DFT results

* CuNbO3 (P-1, no. 2): DFT-PBEsol (remark: doubtful) hole effective mass (harmonic mean over directions) 1.359 m0